Simulation summary

crystal	space group	system	theory	VBM depth below vacuum [eV]
Ga3InN2As2 (11-20) surface	P3m1, #156	7.2 Å thick film	HSE03	5.15